Simulation summary

At the r²SCAN on r²SCAN+rVV10 geometries level, a surface Si atom (bonded to F and 2 Si, and to C of the adsorbate; 1.4 Å below the adsorbate-free surface's top heavy atom; one of 2 alike) beside reacted CF2 (inserted into a surface Si-Si bond) on Si(100)-(2×1), with one F on each dimer atom (coverage 0.85 per nm²) (remark: other products may be lower) shows a Bader charge of Si (ground state) of 1.40 e and a Bader charge of Si (with the core hole, counting its charge) of 0.43 e.